According to rev-vdW-DF2//r2SCAN+rVV10, a neutral Ge atom on Si's site in H-covered 3C-SiC(001)-2×1 (1.52 nm² cell) (remark: r2SCAN+rVV10 missed its lab check) has an E(top layer) − E(layer 9) of -0.62 eV, a third-layer segregation energy between the dimer rows, referenced to the ninth layer, negative if favourable of -0.02 eV and a segregation energy from the ninth to the third atomic layer (under a dimer row), negative if favourable of 0.01 eV.
According to RPBE//r2SCAN+rVV10, a neutral N atom on Si's site in H-terminated Si(001)-(2×1) under −3.0% biaxial strain (in-plane supercell area of 2.22 nm²) (remark: r2SCAN+rVV10 missed its lab check; includes a rearrangement of the surface) has a segregation energy from the ninth atomic layer to the top atomic layer (negative if favourable) of -0.70 eV, a segregation energy, ninth to third atomic layer between the dimer rows, negative values favorable of 0.26 eV, a segregation energy from the ninth atomic layer to the third atomic layer (under a dimer row), negative if favorable of -0.48 eV, an E_seg from layer 9 to layer 4 between dimer rows, negative if favourable of 0.13 eV, a segregation energy, ninth to fourth atomic layer beneath a dimer row, negative values favorable of -0.32 eV and an E(layer 6) − E(layer 9), negative if favorable of 0.03 eV.
At the rev-vdW-DF2//r2SCAN+rVV10 level, a neutral Ga atom on Si's site in hydrogen-covered Si(001) with a (2×1) reconstruction (in-plane supercell area of 2.36 nm²) (remark: r2SCAN+rVV10 missed its lab check; a state is metallic, and so sensitive to the k-mesh) shows a segregation energy from the ninth atomic layer to the top atomic layer (negative if favourable) of 0.10 eV, an E_seg from layer 9 to layer 2, negative if favourable of 0.05 eV, a segregation energy, ninth to third atomic layer between the dimer rows, negative values favorable of -0.14 eV, a segregation energy from the ninth atomic layer to the third atomic layer (under a dimer row), negative if favorable of 0.20 eV, an E_seg from layer 9 to layer 4 between dimer rows, negative if favourable of -0.07 eV and a segregation energy, ninth to fourth atomic layer beneath a dimer row, negative values favorable of 0.15 eV.
According to HSE06-D3(BJ)//r2SCAN+rVV10, a neutral Al atom on Ge's site in Cl-covered Ge(001)-2×1 (1.28 nm² cell) (remark: r2SCAN+rVV10 missed its lab check) has an E(top layer) − E(layer 9) of -0.82 eV, a segregation energy from layer 9 to layer 2, negative if favorable of 0.10 eV, a third-layer segregation energy between the dimer rows, referenced to the ninth layer, negative if favourable of -0.20 eV, a segregation energy from the ninth to the third atomic layer (under a dimer row), negative if favourable of 0.23 eV, a segregation energy from layer 9 to layer 4 (between dimer rows), negative if favorable of -0.09 eV and a fourth-layer segregation energy under a dimer row, referenced to the ninth layer, negative if favourable of 0.12 eV.
At the r2SCAN+rVV10 level, a neutral Sn atom on C's site in clean diamond(001)-2×1 (1.01 nm² cell) (remark: this method missed its lab check; a structure isn't fully relaxed; includes a rearrangement of the surface; its electronic state is in doubt) shows an E(top layer) − E(layer 9) of -13.02 eV.
According to rev-vdW-DF2//r2SCAN+rVV10, a neutral Sn atom on Si's site in bromine-covered silicon (001) 2×1 surface (A = 2.36 nm² per surface cell) (remark: r2SCAN+rVV10 missed its lab check) has an E(top layer) − E(layer 9) of -0.28 eV, a segregation energy from layer 9 to layer 2, negative if favorable of -0.11 eV, a third-layer segregation energy between the dimer rows, referenced to the ninth layer, negative if favourable of -0.20 eV, a segregation energy from the ninth to the third atomic layer (under a dimer row), negative if favourable of 0.04 eV, a segregation energy from layer 9 to layer 4 (between dimer rows), negative if favorable of -0.18 eV and a fourth-layer segregation energy under a dimer row, referenced to the ninth layer, negative if favourable of 0.13 eV.
At the r2SCAN+rVV10 level, a neutral Bi atom on Ge's site in clean Ge(001)-2×1 (1.28 nm² cell) (remark: this method missed its lab check; includes a rearrangement of the surface) shows an E(top layer) − E(layer 9) of -1.67 eV.
According to RPBE//r2SCAN+rVV10, a neutral C atom on Si's site in clean Si(001)-2×1, strained by +3.0% in its plane (2.51 nm² cell) (remark: r2SCAN+rVV10 missed its lab check; a bare dimer is flat rather than buckled in some state; on this stretched face a flat dimer may be lower) has a segregation energy from the ninth atomic layer to the top atomic layer (negative if favourable) of -1.11 eV, an E_seg from layer 9 to layer 2, negative if favourable of -0.58 eV, a segregation energy, ninth to third atomic layer between the dimer rows, negative values favorable of 0.40 eV, a segregation energy from the ninth atomic layer to the third atomic layer (under a dimer row), negative if favorable of -0.58 eV, an E_seg from layer 9 to layer 4 between dimer rows, negative if favourable of 0.35 eV and a segregation energy, ninth to fourth atomic layer beneath a dimer row, negative values favorable of -0.81 eV.
At the r2SCAN+rVV10 level, a neutral Te atom on Ge's site in H-covered Ge(001)-2×1 (1.28 nm² cell) (remark: this method missed its lab check; includes a rearrangement of the surface; other bonds change too) shows an E(top layer) − E(layer 9) of -0.82 eV.